Simulation summary

According to HSE06, interstitial hydrogen close to the interface of m-HfO$_2$(001) with amorphous SiO$_2$ (host a-SiO$_2$, depth from interface 1: 1.5 Å, bonded neighbors: 1 O at q = +1, 1 Hf and 1 Si at q = -1) (remark: one site in one model; a metastable level; the H stays a proton, with its electrons on the stack's own atoms; this method missed its lab check) has an E$_t$ − E$_V$ (+1/0, m-HfO$_2$) of 5.27 eV, a (+1/0) CTL below the CBM of m-HfO$_2$ of 0.41 eV, a trap energy E$_T$ − E$_V$ for the +1/0 transition, with respect to the a-SiO$_2$ valence band of 5.81 eV, a separation between the amorphous SiO$_2$ conduction-band edge and the +1/0 trap level, E$_C$ − E$_t$ of 1.66 eV, an E$_t$ − E$_V$ (0/-1, m-HfO$_2$) of 2.83 eV and a (0/-1) CTL below the CBM of m-HfO$_2$ of 2.85 eV.